Simulation summary

At the DFT-r2SCAN level, AgPt3Ti2 in Pmma shows a theoretical band gap of 0.00 eV.

At the DFT-r2SCAN level, LiZrCo4 in F-43m shows a theoretical band gap of 0.00 eV.

At the DFT-HSE06 level, Mo2AlCuN4 in R-3m shows a theoretical band gap of 0.85 eV.

According to DFT-r2SCAN, Y2SrBaS5 in P4/mmm has a theoretical band gap of 1.55 eV.

At the an optimally tuned hybrid with spin-orbit coupling level, TaScLuLiO6 in R3 shows a theoretical band gap of 6.82 eV.

According to DFT-r2SCAN, PtHg3 in P4/nmm has a theoretical band gap of 0.00 eV.

At the r2SCAN+rVV10 level, Sb2SiS5 in P1 shows a theoretical band gap of 1.56 eV.

At the DFT-HSE06 level, Rb7Li5Cd3Mn2Fe2Se14 in Cm shows a theoretical band gap of 1.87 eV.

According to DFT-HSE06, Bi4Mn4Ca3Te in R-3m has a theoretical band gap of 0.90 eV.

At the DFT-r2SCAN level, HfCrF6 in I4/mmm shows a theoretical band gap of 1.16 eV.

At the DFT-HSE06 level, Cs2KCr3H12 in R-3m shows a theoretical band gap of 3.33 eV.

According to r2SCAN+U, CuFeHf2O6 in P-1 has a theoretical band gap of 1.04 eV.

At the DD-RSH-CAM with spin-orbit coupling level, Ac2NI3 in Pbcn shows a theoretical band gap of 3.98 eV.

At the DFT-HSE06 level, α-NbO2 in I4_1/a shows a theoretical band gap of 1.50 eV. When it is measured, the band gap is 0.88 eV.

According to DFT-HSE06, Gd2LiHI4 in Pmma has a theoretical band gap of 0.73 eV.

At the DFT-HSE06 level, NbGaO4 in C2/m shows a theoretical band gap of 5.12 eV.

According to DFT-HSE06, Ba3Li4KH11 in P2_12_12_1 has a theoretical band gap of 2.35 eV.

At the r2SCAN+U level, NiIn2O5 in C2/c shows a theoretical band gap of 0.95 eV.

At the DFT-HSE06 level, V2Al2S5 in R-3m shows a theoretical band gap of 1.47 eV.

According to DFT-HSE06, TiGeO4 in P21/c has a theoretical band gap of 3.22 eV.

According to HSE06+D3, MgGeO6H6 in P-1 has a theoretical band gap of 6.81 eV.

At the DFT-HSE06 level, TiCsF3 in P-6m2 shows a theoretical band gap of 1.48 eV.

At the DFT-HSE06 level, CsK4GeO3N2H3 in P1 shows a theoretical band gap of 3.87 eV.

According to r2SCAN+rVV10, RuSiO5 in C2/m has a theoretical band gap of 1.21 eV.

At the HSE06 with spin-orbit coupling level, SnNaTe in P-3m1 shows a theoretical band gap of 0.24 eV.

At the DFT-HSE06 level, B6OS6 in P-3m1 shows a theoretical band gap of 3.37 eV.

At the DFT-r2SCAN level, RuIn2BaO6 in R3 shows a theoretical band gap of 0.00 eV.

According to DFT-r2SCAN, W5Si2 in P4/nmm has a theoretical band gap of 0.00 eV.

At the r2SCAN+U level, Sc2MgSiO6 in P-1 (without spin polarization) shows a theoretical band gap of 4.30 eV.

At the DFT-r2SCAN level, Lu3O4 in P-1 shows a theoretical band gap of 0.34 eV.

At the DFT-r2SCAN level, Ca3TlN3 in P4/mmm shows a theoretical band gap of 0.00 eV.

At the DFT-r2SCAN level, Mo3Sr5O12 in P2_1/c shows a theoretical band gap of 0.00 eV.